Relaxed structures from a DFT study of these cases:
- an O vacancy with added S near the interface of HfO2/SiO2 on Si(001)
- an O vacancy near the interface of HfO2/SiO2 on Si(001)

They can include metastable forms and reference structures, such as a clean host or a free molecule. Learned potentials proposed many of the starting structures, and made any amorphous part.

A periodic cell (H4Hf33O129SSi122), relaxed in r2SCAN:
289
Lattice="10.8885 0 0 0 10.8885 0 1.0762 -0.3654 37.9438" pbc="T T T"
O 2.81 2.798 0.125
O 8.267 8.181 0.162
Si 9.429 9.319 0.224
Si 4.004 3.908 0.259
Si 1.56 1.787 0.402
Si 1.968 7.097 0.357
Si 4.052 9.447 0.373
Si 7.482 1.852 0.545
Si 7.165 7.025 0.46
Si 9.145 3.639 0.568
Si 0.199 8.201 1.51
Si 2.788 0.11 1.585
Si 5.639 2.837 1.621
Si 8.456 0.079 1.683
Si 3.002 5.523 1.696
Si 5.587 8.257 1.692
Si 0.06 2.83 1.821
Si 8.271 5.446 1.763
Si 4.223 1.446 2.94
Si 1.514 4.231 3.034
Si 9.733 6.863 2.965
Si 1.478 9.598 2.963
Si 6.982 9.645 2.997
Si 6.88 4.174 3.123
Si 4.301 6.881 3.096
Si 9.738 1.367 3.163
Si 5.575 0.098 4.34
Si 2.876 2.811 4.336
Si 8.345 8.243 4.322
Si 8.298 2.779 4.405
Si 0.164 5.563 4.403
Si 2.86 8.263 4.35
Si 0.207 0.021 4.459
Si 5.6 5.544 4.499
Si 6.916 1.442 5.737
Si 9.674 4.175 5.737
Si 1.509 6.925 5.744
Si 4.222 9.628 5.725
Si 9.671 9.574 5.749
Si 1.547 1.456 5.75
Si 4.192 4.162 5.756
Si 6.998 6.93 5.767
Si 2.885 0.105 7.122
Si 8.289 0.07 7.06
Si 5.574 2.815 7.093
Si 11.041 2.814 7.094
Si 2.847 5.549 7.09
Si 8.338 5.551 7.117
Si 11.029 8.242 7.121
Si 5.588 8.278 7.102
Si 9.632 1.444 8.41
Si 6.923 4.202 8.432
Si 4.241 1.476 8.481
Si 1.497 4.206 8.457
Si 4.207 6.902 8.453
Si 9.688 6.898 8.508
Si 1.49 9.622 8.458
Si 6.953 9.636 8.466
Si 5.615 0.125 9.823
Si 10.957 0.069 9.775
Si 8.28 2.831 9.755
Si 2.886 2.88 9.806
Si 5.566 5.549 9.814
Si 2.849 8.262 9.822
Si 8.29 8.261 9.836
Si 11.051 5.543 9.865
Si 1.464 1.471 11.006
Si 9.63 4.158 11.129
Si 4.266 9.616 11.135
Si 6.931 1.541 11.181
Si 4.228 4.236 11.243
Si 1.496 6.933 11.248
Si 6.925 6.887 11.186
Si 9.6 9.639 11.224
Si 2.833 0.139 12.31
Si 11.008 2.759 12.399
Si 8.268 5.489 12.509
Si 8.226 0.166 12.553
Si 5.589 2.869 12.616
Si 2.921 5.643 12.639
Si 5.596 8.261 12.573
Si 10.954 8.27 12.595
Si 1.443 4.177 13.708
Si 1.561 9.685 13.718
Si 4.076 1.476 13.766
Si 9.715 1.416 13.864
Si 9.572 6.84 13.913
Si 6.699 9.864 13.921
Si 6.964 4.209 14.032
Si 4.282 7.024 14.101
Si 2.515 2.622 15.013
Si 0.466 0.281 15.14
Si 10.831 5.274 15.056
Si 4.834 10.643 15.117
Si 8.684 3.022 15.178
Si 3.171 8.867 15.194
Si 6.048 5.995 15.343
O 1.451 1.514 15.58
O 9.763 4.165 15.686
Si 8.055 7.396 15.663
S 7.827 9.492 15.713
H 0.706 5.934 16.139
O 3.169 3.274 16.354
H 5.249 0.211 16.471
O 8.244 2.172 16.506
O 2.358 8.704 16.644
O 11.12 10.366 16.554
O 5.395 5.582 16.803
O 8.662 7.179 17.174
Si 1.14 9.395 17.499
Si 2.802 3.246 17.929
O 6.715 3.628 17.924
Si 8.015 2.67 18.031
O 1.285 3.801 18.141
Si 5.511 4.678 18.131
O 11 8.283 18.068
O 10.447 5.755 18.267
Si 9.809 7.219 18.312
O 2.873 1.748 18.528
O 9.433 3.319 18.527
O 4.046 4.099 18.554
O 1.83 10.21 18.722
Si 10.752 4.266 18.786
O 7.528 1.467 18.978
O 6.023 5.572 19.376
Si 2.14 0.705 19.52
O 9.069 7.538 19.743
O 0.701 1.36 19.943
O 6.816 9.999 20.001
Si 7.658 0.492 20.256
O 9.268 0.24 20.407
O 10.927 4.423 20.373
O 3.013 0.483 20.859
Si 6.474 5.127 20.866
Si 10.51 1.006 21.075
O 7.926 4.469 21.096
Si 9.277 7.889 21.31
Hf 6.104 8.731 21.322
O 5.371 4.083 21.477
O 6.475 6.588 21.591
O 10.429 8.891 21.613
O 7.202 1.134 21.662
O 3.336 5.684 21.684
Hf 9.786 4.374 21.905
O 4.249 8.154 21.896
O 10.08 2.325 21.988
O 1.641 7.641 22.14
O 7.938 8.49 22.117
O 2.922 3.068 22.162
Si 3.962 4.286 22.214
O 9.426 6.499 22.188
O 11.178 0.22 22.33
Si 3.101 7.118 22.378
O 5.502 10.193 22.579
Hf 3.197 0.974 22.775
Hf 0.782 9.169 23.129
O 11.358 4.759 23.199
O 2.675 9.887 23.288
Hf 7.643 6.571 23.406
Hf 6.655 0.787 23.54
O 4.964 1.873 23.568
O 1.663 1.76 23.76
O 3.902 4.512 23.875
O 6.529 4.933 23.855
Hf 10.506 1.467 23.985
O 8.92 4.791 24.018
O 8.474 1.91 24.055
O 3.416 7.134 24.055
O 5.944 7.548 24.098
Hf 4.515 9.129 24.136
Hf 1.905 3.768 24.211
O 11.541 7.765 24.661
O 10.697 10.521 24.737
Hf 10.49 5.983 24.765
O 8.8 7.41 24.834
O 6.272 10.097 24.906
Hf 5.09 5.852 25.012
O 3.762 0.284 25.067
Hf 7.558 3.536 25.052
O 11.056 3.002 25.28
O 1.435 5.421 25.508
O 6.623 1.614 25.558
Hf 4.585 2.138 25.71
O 2.768 2.955 25.936
O 5.635 3.948 25.967
Hf 2.215 7.264 26.029
O 3.764 8.723 26.033
O 6.753 6.216 26.345
O 3.815 5.973 26.532
O 8.642 9.725 26.54
O 9.847 5.947 26.641
Hf 8.343 7.543 26.816
Hf 10.564 10.364 26.802
Hf 6.864 10.603 26.772
O 1.491 0.721 26.857
O 8.042 3.71 26.94
O 1.327 9.068 26.876
Hf 3.062 10.428 26.903
O 9.957 1.397 27.045
Hf 0.982 2.661 27.184
O 4.723 0.858 27.362
O 6.524 8.778 27.569
Hf 6.552 4.874 27.922
O 10.018 7.912 28.032
O 1.997 6.864 28.087
O 7.297 1.089 28.211
O 10.429 3.86 28.223
O 2.273 3.752 28.341
Hf 8.917 2.441 28.395
O 4.936 3.651 28.497
Hf 3.428 5.423 28.518
O 8.069 6.132 28.571
Hf 10.001 5.805 28.766
O 5.267 6.357 28.871
O 2.812 9.681 28.87
O 10.66 10.292 28.884
Hf 0.882 8.47 28.985
Hf 5.623 1.841 29.216
O 0.954 1.821 29.355
O 7.333 3.422 29.417
Hf 5.783 8.304 29.398
O 5.431 10.462 29.678
O 3.75 1.478 29.909
O 11.11 6.9 30.123
Hf 2.374 2.936 30.219
O 9.312 1.844 30.293
O 2.921 5.085 30.398
O 7.405 8.193 30.365
Hf 3.621 10.337 30.529
Hf 10.925 0.45 30.597
O 9.56 4.639 30.737
O 4.419 8.446 30.898
O 0.961 9.33 30.892
O 5.869 2.472 31.247
Hf 7.95 3.216 31.404
O 1.964 0.835 31.613
O 1.067 3.657 31.667
Si 7.73 8.374 31.937
Si 10.592 4.482 31.96
O 3.514 3.351 32.08
O 7.079 4.9 32.063
Hf 11.183 7.839 32.137
O 9.189 7.804 32.194
O 9.899 0.056 32.288
O 2.408 7.187 32.265
O 7.482 9.917 32.33
Si 4.847 2.574 32.517
Hf 2.529 5.16 32.472
O 7.825 1.675 32.63
O 11.25 5.789 32.63
O 6.511 7.559 32.741
O 3.225 9.816 32.71
Si 8.425 0.217 32.932
O 4.276 1.094 32.902
O 4.729 5.918 32.944
Si 2.761 0.454 33.004
Hf 4.069 7.931 32.959
O 9.751 3.582 33.058
Si 6.38 5.909 33.079
O 5.45 3.309 33.841
O 11.2 8.719 33.914
O 1.925 0.767 34.314
O 2.436 5.193 34.435
O 7.187 5.814 34.493
O 8.262 0.057 34.557
Si 9.97 3.438 34.719
O 3.418 7.61 34.816
O 11.496 2.882 35.048
O 8.77 2.515 35.246
O 9.252 7.469 35.218
O 3.477 2.539 35.314
O 9.633 4.915 35.271
Si 10.746 8.148 35.343
Si 1.944 1.959 35.426
Si 5.102 2.802 35.367
Si 2.432 6.457 35.439
O 6.183 1.571 35.521
Si 8.48 6.062 35.455
Si 7.797 1.244 35.55
O 11.814 6.994 35.724
O 5.419 3.827 36.596
O 10.784 9.248 36.57
O 1.834 1.29 36.897
O 2.847 5.903 36.912
O 7.847 6.018 36.951
O 8.135 0.801 37.057
H 5.765 9.656 37.102
H 10.715 3.692 37.185
O 4.038 7.95 37.85

A periodic cell (H4Hf33O129SSi122, charge +2), relaxed in HSE06:
289
Lattice="10.8885 0 0 0 10.8885 0 1.0762 -0.3654 37.9438" pbc="T T T"
O 2.878 2.7 0.158
O 8.338 8.089 0.219
Si 4.051 3.827 0.289
Si 9.479 9.243 0.271
Si 1.614 1.706 0.411
Si 2.021 7.029 0.375
Si 4.118 9.366 0.419
Si 7.218 6.948 0.49
Si 7.527 1.778 0.571
Si 9.191 3.549 0.615
Si 0.258 8.119 1.541
Si 2.838 0.026 1.613
Si 8.494 -0.007 1.708
Si 5.688 2.753 1.655
Si 3.041 5.435 1.713
Si 5.644 8.165 1.735
Si 0.115 2.73 1.847
Si 8.317 5.359 1.796
Si 4.283 1.349 2.969
Si 9.8 6.765 2.986
Si 1.541 9.501 2.994
Si 7.043 9.546 3.031
Si 1.573 4.128 3.055
Si 4.356 6.772 3.12
Si 9.795 1.263 3.186
Si 6.937 4.076 3.156
Si 8.415 8.139 4.342
Si 5.638 -0.006 4.367
Si 2.936 2.708 4.359
Si 8.359 2.674 4.428
Si 0.225 5.454 4.424
Si 2.923 8.155 4.374
Si 5.652 5.436 4.529
Si 0.263 10.8 4.486
Si 4.296 9.509 5.744
Si 1.615 1.339 5.769
Si 6.985 1.329 5.766
Si 4.253 4.044 5.788
Si 9.747 4.056 5.758
Si 1.578 6.805 5.766
Si 7.076 6.814 5.776
Si 9.732 9.463 5.781
Si 2.959 -0.018 7.135
Si 8.362 -0.033 7.1
Si 0.224 2.689 7.113
Si 5.634 2.689 7.12
Si 2.913 5.429 7.123
Si 8.401 5.421 7.13
Si 11.088 8.111 7.134
Si 5.682 8.163 7.109
Si 4.325 6.769 8.447
Si 1.561 9.488 8.447
Si 4.31 1.341 8.514
Si 9.718 1.333 8.457
Si 1.569 4.062 8.484
Si 7.002 4.059 8.451
Si 9.751 6.756 8.521
Si 7.025 9.523 8.495
Si 11.063 -0.062 9.789
Si 2.954 2.731 9.845
Si 8.346 2.707 9.81
Si 5.655 5.396 9.832
Si 2.957 8.133 9.77
Si 8.372 8.14 9.843
Si 5.689 0.001 9.871
Si 11.096 5.378 9.874
Si 1.543 1.32 11.071
Si 1.647 6.746 11.133
Si 4.28 9.512 11.142
Si 9.68 4.028 11.213
Si 7.003 6.767 11.181
Si 9.728 9.483 11.219
Si 7.02 1.397 11.254
Si 4.338 4.058 11.264
Si 2.931 0.039 12.431
Si 11.022 2.548 12.45
Si 5.569 8.075 12.505
Si 11.211 8.119 12.456
Si 8.372 0.004 12.581
Si 2.957 5.429 12.585
Si 8.353 5.456 12.589
Si 5.686 2.735 12.711
Si 1.535 3.915 13.685
Si 9.957 6.707 13.807
Si 1.657 9.516 13.777
Si 6.727 9.694 13.784
Si 4.224 1.312 13.947
Si 9.776 1.219 14.014
Si 4.223 6.858 14.032
Si 7.053 4.151 14.102
O 9.278 7.822 14.886
Si 2.523 2.393 15.123
Si 11.021 5.079 15.069
Si 7.764 8.224 15.122
Si 8.76 2.934 15.234
Si 3.265 8.678 15.246
Si 4.991 10.386 15.214
Si 0.523 -0.024 15.29
Si 5.714 5.7 15.401
O 1.512 1.223 15.666
O 9.919 4.01 15.725
H 0.965 5.691 16.127
O 2.884 3.22 16.473
H 5.517 -0.16 16.564
O 8.197 2.199 16.579
S 6.847 7.185 16.621
O 4.876 5.206 16.71
O 2.55 8.483 16.739
O 11.243 9.987 16.697
O 10.008 5.883 17.732
Si 1.375 9.136 17.671
O 6.447 3.59 17.876
Si 7.794 2.727 18.048
Si 2.512 3.217 18.038
O 0.994 3.849 18.249
Si 5.193 4.565 18.162
Si 10.421 4.48 18.507
O 0.585 7.926 18.465
O 2.575 1.731 18.608
O 9.149 3.502 18.6
O 3.755 4.036 18.709
O 2.053 10.072 18.796
O 7.319 1.535 18.979
Si 10.342 6.903 18.967
O 5.802 5.565 19.28
Si 2.063 0.588 19.625
O 9.168 7.687 19.751
O 10.603 5.446 19.933
O 11.443 0.983 20.007
O 6.581 10.111 19.981
Si 7.442 0.583 20.268
O 9.031 0.319 20.41
Si 6.323 5.286 20.797
O 2.965 0.552 20.951
Si 10.258 1.132 21.073
O 7.815 4.744 21.064
Si 9.209 8.129 21.335
Hf 5.917 8.864 21.331
O 10.005 2.722 21.365
O 5.269 4.241 21.474
O 6.311 6.766 21.467
O 7 1.262 21.65
O 10.364 9.13 21.619
O 3.199 5.806 21.7
Hf 9.708 4.606 21.817
O 4.074 8.292 21.886
O 7.818 8.649 22.048
O 2.857 3.18 22.221
Si 3.87 4.428 22.232
O 9.386 6.731 22.185
O 1.484 7.748 22.197
Si 2.952 7.243 22.4
O 10.64 0.521 22.527
O 5.351 10.327 22.611
Hf 3.137 1.088 22.856
O 11.3 4.838 23.085
Hf 11.539 9.322 23.205
Hf 7.551 6.699 23.31
O 2.522 10.017 23.313
Hf 6.581 0.878 23.547
O 4.908 1.996 23.614
O 1.512 1.838 23.744
O 8.88 4.872 23.821
O 6.488 5.073 23.832
O 3.834 4.662 23.876
O 8.473 2.031 23.969
O 5.858 7.661 24.029
O 3.324 7.275 24.062
Hf 1.83 3.857 24.192
Hf 4.403 9.243 24.151
Hf 10.426 1.502 24.332
Hf 10.429 6.075 24.701
O 11.441 7.867 24.676
O 8.695 7.437 24.785
O 10.72 10.501 24.847
O 6.198 10.192 24.905
Hf 7.513 3.641 24.992
Hf 5.047 5.964 25.01
O 3.697 0.375 25.052
O 11.041 3.2 25.34
O 1.391 5.542 25.411
O 6.622 1.724 25.509
Hf 4.571 2.228 25.733
O 2.742 3.025 25.894
O 5.608 4.043 25.919
Hf 2.157 7.344 26.028
O 3.714 8.815 26.046
O 6.699 6.294 26.337
O 3.759 6.062 26.518
O 8.574 9.766 26.504
O 9.818 6.029 26.587
Hf 6.785 -0.252 26.778
Hf 8.301 7.599 26.792
O 1.437 0.787 26.857
O 9.895 1.429 26.857
O 8.027 3.779 26.872
O 1.314 9.13 26.911
Hf 10.491 10.332 26.883
Hf 3.008 10.502 26.933
Hf 1.007 2.736 27.215
O 4.734 0.887 27.329
O 6.509 8.812 27.57
Hf 6.549 4.925 27.895
O 10.018 8.026 27.966
O 1.963 6.912 28.089
O 7.29 1.139 28.167
O 10.409 3.908 28.187
Hf 8.901 2.47 28.327
O 2.303 3.81 28.328
O 4.96 3.674 28.444
Hf 3.419 5.502 28.513
O 8.073 6.198 28.529
Hf 9.998 5.86 28.725
O 5.265 6.393 28.855
O 2.79 9.756 28.891
O 10.642 10.371 28.913
Hf 0.874 8.525 29.01
Hf 5.639 1.891 29.214
O 0.967 1.897 29.339
O 7.364 3.47 29.371
Hf 5.804 8.336 29.416
O 5.449 10.498 29.645
O 3.771 1.526 29.884
O 11.064 6.956 30.091
O 9.312 1.879 30.221
Hf 2.402 2.99 30.222
O 2.93 5.118 30.383
O 7.423 8.217 30.379
Hf 3.659 10.389 30.536
Hf 10.936 0.522 30.616
O 9.593 4.658 30.741
O 4.44 8.496 30.894
O 0.928 9.371 30.903
O 5.894 2.524 31.228
Hf 7.979 3.265 31.381
O 1.991 0.873 31.598
O 1.102 3.691 31.669
Si 7.752 8.416 31.948
Si 10.625 4.507 31.966
O 3.555 3.401 32.061
O 7.105 4.934 32.07
O 9.208 7.853 32.21
Hf 11.192 7.878 32.168
O 9.916 0.128 32.285
O 2.437 7.227 32.265
O 7.508 9.965 32.307
Si 4.876 2.612 32.509
Hf 2.562 5.203 32.476
O 7.852 1.723 32.598
O 11.286 5.825 32.604
O 3.25 9.856 32.694
O 6.541 7.599 32.756
Si 8.438 0.266 32.921
O 4.297 1.126 32.851
O 4.765 5.964 32.945
Si 2.786 0.491 32.993
Hf 4.092 7.967 32.981
O 9.807 3.604 33.071
Si 6.416 5.947 33.091
O 5.465 3.312 33.853
O 11.211 8.723 33.949
O 1.956 0.791 34.303
O 2.469 5.215 34.426
O 8.28 0.081 34.537
O 7.222 5.84 34.501
Si 10.015 3.437 34.736
O 3.449 7.623 34.825
O 11.537 2.881 35.082
O 8.82 2.507 35.249
O 3.513 2.528 35.33
O 9.662 4.907 35.288
O 9.287 7.455 35.254
Si 1.982 1.951 35.447
Si 5.137 2.788 35.381
Si 10.776 8.135 35.38
O 6.227 1.57 35.517
Si 8.511 6.053 35.478
Si 2.472 6.462 35.45
Si 7.837 1.248 35.56
O 11.858 6.991 35.733
O 5.454 3.781 36.635
O 10.818 9.207 36.626
O 1.892 1.248 36.902
O 2.889 5.883 36.909
O 7.883 5.983 36.972
O 8.177 0.787 37.059
H 10.743 3.604 37.226
H 5.844 9.574 37.156
O 4.106 7.873 37.898

A periodic cell (H4Hf33O129SSi122, charge +1, net moment 1 μB), relaxed in HSE06:
289
Lattice="10.8885 0 0 0 10.8885 0 1.0762 -0.3654 37.9438" pbc="T T T"
O 2.874 2.699 0.143
O 8.334 8.086 0.202
Si 4.047 3.825 0.293
Si 9.475 9.241 0.273
Si 1.612 1.704 0.415
Si 2.017 7.029 0.379
Si 4.111 9.364 0.423
Si 7.214 6.949 0.492
Si 7.521 1.776 0.577
Si 9.186 3.547 0.619
Si 0.253 8.118 1.546
Si 2.834 0.024 1.618
Si 8.489 -0.01 1.712
Si 5.682 2.751 1.659
Si 3.036 5.434 1.715
Si 5.64 8.164 1.736
Si 0.112 2.729 1.847
Si 8.313 5.359 1.797
Si 4.277 1.349 2.975
Si 9.794 6.764 2.991
Si 1.536 9.501 3
Si 7.037 9.543 3.036
Si 1.568 4.126 3.06
Si 4.352 6.771 3.123
Si 9.791 1.261 3.188
Si 6.933 4.076 3.159
Si 8.408 8.139 4.349
Si 5.633 -0.007 4.373
Si 2.93 2.707 4.366
Si 8.355 2.673 4.432
Si 0.219 5.453 4.428
Si 2.919 8.154 4.379
Si 5.648 5.436 4.534
Si 0.257 10.8 4.491
Si 1.609 1.339 5.776
Si 6.981 1.329 5.77
Si 4.25 4.046 5.793
Si 9.742 4.056 5.764
Si 1.572 6.805 5.77
Si 7.071 6.813 5.786
Si 4.291 9.509 5.752
Si 9.725 9.464 5.787
Si 2.952 -0.018 7.143
Si 8.357 -0.032 7.108
Si 0.218 2.689 7.122
Si 5.63 2.689 7.125
Si 2.909 5.43 7.128
Si 8.397 5.42 7.14
Si 11.081 8.111 7.137
Si 5.677 8.164 7.119
Si 4.307 1.342 8.518
Si 9.711 1.334 8.468
Si 1.566 4.063 8.491
Si 6.998 4.055 8.46
Si 4.316 6.771 8.456
Si 9.747 6.759 8.53
Si 1.551 9.486 8.452
Si 7.021 9.524 8.505
Si 11.052 -0.068 9.797
Si 8.34 2.705 9.828
Si 5.653 5.398 9.835
Si 2.947 8.139 9.777
Si 5.682 0.004 9.878
Si 2.952 2.733 9.851
Si 11.096 5.38 9.882
Si 8.369 8.14 9.855
Si 1.539 1.316 11.07
Si 1.64 6.752 11.148
Si 4.283 9.504 11.145
Si 9.675 4.039 11.223
Si 6.992 6.769 11.186
Si 9.715 9.493 11.239
Si 7.017 1.389 11.271
Si 4.337 4.062 11.27
Si 2.931 0.035 12.426
Si 11.016 2.545 12.447
Si 5.586 8.1 12.51
Si 11.191 8.113 12.473
Si 8.326 -0.027 12.617
Si 2.967 5.44 12.595
Si 8.351 5.47 12.595
Si 5.688 2.741 12.719
Si 1.541 3.911 13.671
Si 1.66 9.511 13.773
Si 4.234 1.3 13.94
Si 9.92 6.73 13.851
Si 6.797 9.565 13.868
Si 9.766 1.211 14.002
Si 4.255 6.864 14.029
Si 7.056 4.173 14.102
Si 11.023 5.074 15.046
O 9.351 7.799 14.972
Si 2.533 2.386 15.1
Si 8.765 2.942 15.216
Si 3.288 8.686 15.231
Si 5.03 10.376 15.185
Si 0.524 -0.019 15.275
Si 5.782 5.771 15.42
Si 8.022 8.547 15.523
O 1.511 1.23 15.659
O 9.936 3.998 15.735
H 0.975 5.675 16.106
O 2.896 3.212 16.457
H 5.482 -0.149 16.558
O 8.195 2.216 16.569
O 4.89 5.2 16.683
S 6.852 7.196 16.653
O 2.564 8.487 16.732
O 11.259 10.004 16.698
Si 1.389 9.141 17.65
O 10.021 5.889 17.715
O 6.447 3.591 17.908
Si 7.799 2.735 18.033
Si 2.523 3.223 18.014
Si 5.194 4.582 18.135
O 1.001 3.846 18.239
Si 10.428 4.48 18.471
O 0.594 7.935 18.464
O 2.586 1.743 18.609
O 9.153 3.508 18.603
O 3.755 4.051 18.694
O 2.06 10.07 18.796
Si 10.351 6.908 18.943
O 7.349 1.537 18.974
O 5.785 5.566 19.287
Si 2.066 0.591 19.603
O 9.18 7.678 19.751
O 10.603 5.442 19.918
O 11.444 0.988 19.992
O 6.586 10.118 19.979
Si 7.45 0.589 20.257
O 9.033 0.308 20.433
Si 6.313 5.279 20.786
O 2.957 0.554 20.945
Si 10.269 1.127 21.063
O 7.812 4.759 21.083
Si 9.216 8.119 21.328
Hf 5.922 8.853 21.301
O 10.008 2.712 21.38
O 5.273 4.228 21.483
O 6.293 6.755 21.474
O 6.997 1.271 21.64
O 10.359 9.128 21.629
O 3.205 5.804 21.7
Hf 9.72 4.608 21.78
O 4.082 8.294 21.91
O 7.814 8.628 22.031
O 2.852 3.182 22.218
Si 3.873 4.423 22.228
O 9.402 6.729 22.194
O 1.489 7.748 22.195
Si 2.957 7.238 22.401
O 10.671 0.514 22.515
O 5.372 10.31 22.598
Hf 3.134 1.087 22.84
O 11.299 4.834 23.077
Hf 0.657 9.323 23.198
Hf 7.548 6.675 23.288
O 2.53 10.018 23.31
Hf 6.582 0.873 23.529
O 4.906 1.987 23.603
O 1.519 1.839 23.744
O 8.88 4.865 23.814
O 6.486 5.057 23.84
O 3.836 4.653 23.875
O 8.474 2.019 23.965
O 5.861 7.643 24.038
O 3.321 7.264 24.064
Hf 4.415 9.229 24.133
Hf 1.829 3.857 24.185
Hf 10.431 1.501 24.307
Hf 10.423 6.077 24.679
O 11.438 7.87 24.671
O 8.683 7.429 24.773
O 10.72 10.507 24.842
O 6.2 10.186 24.898
Hf 7.52 3.634 24.987
Hf 5.047 5.956 25.011
O 3.699 0.373 25.054
O 11.04 3.191 25.334
O 1.383 5.542 25.402
O 6.62 1.719 25.5
Hf 4.569 2.223 25.72
O 2.741 3.024 25.892
O 5.611 4.036 25.928
Hf 2.155 7.341 26.02
O 3.713 8.81 26.034
O 6.694 6.294 26.344
O 3.754 6.055 26.516
O 8.578 9.764 26.498
O 9.814 6.03 26.573
Hf 6.79 -0.248 26.765
Hf 8.3 7.594 26.777
O 1.441 0.783 26.857
O 9.899 1.429 26.869
O 8.028 3.776 26.871
O 1.314 9.129 26.906
Hf 10.494 10.334 26.878
Hf 3.015 10.498 26.921
Hf 1.006 2.732 27.206
O 4.735 0.891 27.326
O 6.505 8.821 27.566
Hf 6.548 4.922 27.893
O 10.02 8.021 27.959
O 1.959 6.908 28.083
O 7.289 1.141 28.162
O 10.41 3.909 28.181
Hf 8.902 2.472 28.327
O 2.299 3.808 28.325
O 4.955 3.682 28.456
Hf 3.419 5.499 28.509
O 8.076 6.194 28.524
Hf 10.002 5.863 28.711
O 5.263 6.397 28.853
O 2.795 9.75 28.885
O 10.642 10.366 28.91
Hf 0.875 8.523 29.004
Hf 5.637 1.889 29.211
O 0.964 1.896 29.339
O 7.362 3.468 29.371
Hf 5.8 8.341 29.409
O 5.447 10.503 29.649
O 3.767 1.525 29.88
O 11.063 6.956 30.086
O 9.311 1.876 30.22
Hf 2.4 2.991 30.217
O 2.924 5.119 30.379
O 7.419 8.219 30.373
Hf 3.654 10.388 30.533
Hf 10.935 0.52 30.612
O 9.592 4.654 30.738
O 4.439 8.497 30.891
O 0.932 9.37 30.899
O 5.892 2.521 31.227
Hf 7.978 3.263 31.38
O 1.988 0.87 31.596
O 1.101 3.688 31.668
Si 7.751 8.415 31.942
Si 10.623 4.504 31.964
O 3.554 3.401 32.055
O 7.102 4.933 32.066
O 9.207 7.852 32.199
Hf 11.192 7.877 32.165
O 9.915 0.125 32.282
O 2.436 7.226 32.262
O 7.508 9.963 32.305
Si 4.875 2.612 32.508
Hf 2.56 5.201 32.474
O 7.852 1.72 32.593
O 11.284 5.823 32.599
O 3.248 9.855 32.693
O 4.294 1.125 32.848
O 6.541 7.598 32.751
Si 8.438 0.264 32.92
O 4.765 5.964 32.94
Si 2.783 0.489 32.992
Hf 4.09 7.965 32.979
O 9.805 3.603 33.069
Si 6.415 5.946 33.089
O 5.463 3.311 33.852
O 11.204 8.723 33.943
O 1.952 0.789 34.3
O 2.471 5.216 34.422
O 8.278 0.081 34.535
O 7.221 5.839 34.497
Si 10.013 3.436 34.736
O 3.447 7.622 34.82
O 11.536 2.879 35.076
O 8.816 2.505 35.242
O 9.284 7.454 35.245
O 3.51 2.526 35.321
O 9.658 4.907 35.284
Si 1.98 1.949 35.448
Si 5.134 2.787 35.382
Si 10.772 8.136 35.378
O 6.224 1.567 35.509
Si 8.508 6.053 35.479
Si 2.471 6.462 35.451
Si 7.835 1.246 35.562
O 11.854 6.988 35.719
O 5.451 3.779 36.632
O 10.818 9.204 36.622
O 1.89 1.245 36.899
O 2.883 5.885 36.908
O 7.878 5.983 36.969
O 8.175 0.789 37.057
H 10.729 3.594 37.223
H 5.833 9.573 37.156
O 4.101 7.872 37.893
